Computed values

crystal  symmetry  functional  result
Y3Rh2Pt  P4/mmm, #123  DFT (r2SCAN)  imaginary dielectric function ε2 (interband only) at 3 eV 8.1; imaginary dielectric function ε2 (interband only) at 5 eV 9.2
Ni4SnAs3  Imm2, #44  DFT (r2SCAN)  lightness (L*) 79; color coordinate a* 0.00; b* (CIELAB color) 15; C*ab 15
YPt2Zn3  Immm, #71  DFT (r2SCAN)  lightness (L*) 79; color coordinate a* 6; b* (CIELAB color) 4; C*ab 7
Ho2Ni12P7  P-6  DFT (r2SCAN)  width of the hyperbolic frequency range 0.00 eV; avg. Im ε_inter for λ from 800 to 2500 nm 41
LaY3Mg2  P4/mmm, #123  DFT (r2SCAN)  real part ε1 of the complex permittivity for 633 nm light -3.8; Im(ε) at 633 nm 19
YbAm2NbO6  P21/c, #14  DFT (r2SCAN)  ⟨V_Bader⟩(Yb) 12.5 Å^3; ⟨V_Bader⟩(Am) 19.1 Å^3; ⟨V_Bader⟩(Nb) 9.1 Å^3; ⟨V_Bader⟩(O) 13.0 Å^3
Bi4As3Se  Pm, #6  r2SCAN+rVV10  Bi-6s N(EF) per eV per Bi atom 0.012; Bi-6p N(EF) per eV per Bi atom 0.51; As-4s N(EF) per eV per As atom 0.062; As-4p N(EF) per eV per As atom 0.10; Se-4p N(EF) per eV per Se atom 0.16
LaMoGe3  P63/mmc, #194  DFT (r2SCAN)  average volume per atom 19.9 Å3/atom